Calculated properties

- CaN6 (Fddd), -3.6% biaxial strain in the (100) plane: LDA (remark: doubtful) hole eff. mass (directional harmonic avg.) 3.972 m_0
- PbHg2S2Se (Cmc21): revTPSS hole eff. mass (directional harmonic avg.) 1.338 m_0
- Mg4ZnSeTe4 (Cm), +0.75% biaxial strain in the (001) plane: LDA (remark: doubtful) hole eff. mass (directional harmonic avg.) 0.400 m_0
- C$_{4}$H$_{10}$Cl$_{2}$N$_{10}$Zn (C2/c), (001) biaxial strain, ε = +3.6%: rVV10 (remark: doubtful) hole eff. mass (directional harmonic avg.) 7.520 m_0
- Pb$_{4}$SnSe$_{4}$Te (R3m): LAK (remark: doubtful) hole eff. mass (directional harmonic avg.) 0.150 m_0
- PbNb$_{6}$O$_{16}$ (Amm2): HSE06 (remark: doubtful) hole eff. mass (directional harmonic avg.) 1.796 m_0
- C$_{5}$FeO$_{5}$ (C2/c): HSE06+D3 (remark: doubtful) hole eff. mass (directional harmonic avg.) 6.828 m_0
- AlSiO$_{3}$ (P$\bar{3}$1m), (0001) biaxial strain, ε$_{∥}$ = +1.5%, ε$_{⊥}$ = 0: r2SCAN hole eff. mass (directional harmonic avg.) 0.851 m_0, E$_{strain}$ 6.712 meV atom⁻¹, mean biaxial stress (tension positive) 6.886 GPa
- Rb$_{2}$Li$_{2}$ZrS$_{4}$ (C222): PBEsol hole eff. mass (directional harmonic avg.) 1.184 m_0, Hill-averaged shear modulus G$_{H}$ 10.37 GPa, Young's modulus (Voigt–Reuss–Hill average) 26.29 GPa, Poisson's ratio (Hill) 0.268, longitudinal sound velocity v$_{l}$ (polycrystalline) 3.398 km s⁻¹
- BaSe$_{2}$Mo$_{2}$O$_{11}$ (Cmc2$_{1}$), (010) biaxial strain, ε = +0.75%: r2SCAN hole eff. mass (directional harmonic avg.) 3.765 m_0
- CsRb3P2Br10 (Pmm2), at 0.5 GPa: r²SCAN+D3(BJ) hole eff. mass (directional harmonic avg.) 1.597 m_0
- LiCdBr$_{3}$ (C2/m): r²SCAN+D3(BJ) (remark: doubtful) hole eff. mass (directional harmonic avg.) 1.085 m_0